Calculated properties

Ga2O3 in the amorphous state, Ga atom (neighbours O at 1.86, 1.87, 1.88 and 1.98 Å; H at 1.97 Å; nearest metal Ga at 2.91 Å; 1.97 Å from the defect) at an O vacancy holding one H (charge 0; as H on metal; the missing O was bonded to 3 Ga; nearest metals Ga at 1.5 Å, Ga at 1.7 Å, Ga at 2.7 Å, Ga at 2.8 Å and Ga at 3.4 Å)
functional: DFT-r2SCAN
remark: not checked against measurements; a learned potential made the glass; this method's Ga and In couplings were 30 to 70% too small in two measured radicals; the isotropic part lacks core polarization; this form is never the stable one in HSE06
Ga-69 isotropic HFCC: 207 MHz
smallest-magnitude principal value of the ⁶⁹Ga hyperfine tensor: 195 MHz
principal ⁶⁹Ga HFCC (middle in magnitude): 198 MHz
⁶⁹Ga HFC tensor principal value of greatest magnitude: 227 MHz

amorphous Ga-Zn oxide (Ga:Zn = 5:1), Ga atom (neighbours O at 1.81, 1.84, 1.86 and 1.86 Å; nearest metal Ga at 2.99 Å; 4.68 Å from the defect) at an O vacancy holding one H (charge 0; as H on metal; the missing O was bonded to 3 Ga; nearest metals Ga at 2.0 Å, Ga at 2.0 Å, Ga at 2.1 Å, Ga at 3.2 Å and Ga at 3.4 Å)
functional: DFT-r2SCAN
remark: not checked against measurements; a learned potential made the glass; it may ionize in a larger cell; this method's Ga and In couplings were 30 to 70% too small in two measured radicals; the isotropic part lacks core polarization; this form is never the stable one in HSE06
Ga-69 isotropic HFCC: 213 MHz
smallest-magnitude principal value of the ⁶⁹Ga hyperfine tensor: 209 MHz
principal ⁶⁹Ga HFCC (middle in magnitude): 209 MHz
⁶⁹Ga HFC tensor principal value of greatest magnitude: 219 MHz

amorphous Ga-Zn oxide (Ga:Zn = 1:1), Ga atom (neighbours O at 1.83, 1.85, 1.86 and 1.88 Å; nearest metal Zn at 3.01 Å; 6.36 Å from the defect) at an O vacancy holding one H (charge 0; as H on metal; the missing O was bonded to 2 Ga and 2 Zn; nearest metals Zn at 1.8 Å, Ga at 2.1 Å, Zn at 2.6 Å, Ga at 2.8 Å and Zn at 3.1 Å)
functional: DFT-r2SCAN
remark: not checked against measurements; a learned potential made the glass; it may ionize in a larger cell; this method's Ga and In couplings were 30 to 70% too small in two measured radicals; the isotropic part lacks core polarization; this form is never the stable one in HSE06
Ga-69 isotropic HFCC: 82.1 MHz
smallest-magnitude principal value of the ⁶⁹Ga hyperfine tensor: 81.7 MHz
principal ⁶⁹Ga HFCC (middle in magnitude): 82.2 MHz
⁶⁹Ga HFC tensor principal value of greatest magnitude: 82.4 MHz

Ga-Zn-O in the amorphous phase (Ga:Zn at. ratio 1:2), Ga atom (neighbours O at 1.86, 1.88 and 1.95 Å; nearest metal Zn at 2.93 Å; 1.71 Å from the defect) with the most spin in its sphere at an O vacancy with one H 2.1 Å away (charge 0; as H on metal; the missing O was bonded to 1 Ga and 3 Zn; the metals nearest to the vacant site are Ga at 1.7 Å, Zn at 2.1 Å, Zn at 2.4 Å, Zn at 2.4 Å and Zn at 3.3 Å)
functional: DFT-r2SCAN
remark: not checked against measurements; a learned potential made the glass; it may ionize in a larger cell; this method's Ga and In couplings were 30 to 70% too small in two measured radicals; the isotropic part lacks core polarization; this form is never the stable one in HSE06
Ga-69 isotropic HFCC: 2796 MHz
smallest-magnitude principal value of the ⁶⁹Ga hyperfine tensor: 2735 MHz
principal ⁶⁹Ga HFCC (middle in magnitude): 2737 MHz
⁶⁹Ga HFC tensor principal value of greatest magnitude: 2916 MHz

In-Ga-O in the amorphous phase (In:Ga at. ratio 1:2), Ga atom (neighbours O at 1.81, 1.85 and 1.90 Å; H at 1.58 Å; nearest metal In at 2.95 Å; 1.58 Å from the defect) at an O vacancy holding one H (charge 0; as H on metal; the missing O was bonded to 1 In and 3 Ga; nearest metals Ga at 1.4 Å, Ga at 2.2 Å, In at 2.3 Å, Ga at 2.7 Å and Ga at 3.3 Å)
functional: LAK on r2SCAN geometries
remark: not checked against measurements; a learned potential made the glass; it may ionize in a larger cell; the isotropic part lacks core polarization; this form is never the stable one in HSE06
Ga-69 isotropic HFCC: 919 MHz
smallest-magnitude principal value of the ⁶⁹Ga hyperfine tensor: 891 MHz
principal ⁶⁹Ga HFCC (middle in magnitude): 891 MHz
⁶⁹Ga HFC tensor principal value of greatest magnitude: 977 MHz

Ga-Zn-O in the amorphous phase (Ga:Zn at. ratio 2:1), Ga atom (neighbours O at 1.83, 1.85 and 1.94 Å; nearest metal Zn at 2.84 Å; 1.85 Å from the defect) with the most spin in its sphere at an O vacancy (charge +1; the missing O was bonded to 2 Ga and 1 Zn; nearest metals Ga at 1.9 Å, Zn at 2.5 Å, Zn at 2.9 Å, Ga at 3.2 Å and Ga at 3.5 Å)
functional: LAK on r2SCAN geometries
remark: not checked against measurements; a learned potential made the glass; the isotropic part lacks core polarization; this form is never the stable one in HSE06
Ga-69 isotropic HFCC: 2819 MHz
smallest-magnitude principal value of the ⁶⁹Ga hyperfine tensor: 2747 MHz
principal ⁶⁹Ga HFCC (middle in magnitude): 2748 MHz
⁶⁹Ga HFC tensor principal value of greatest magnitude: 2961 MHz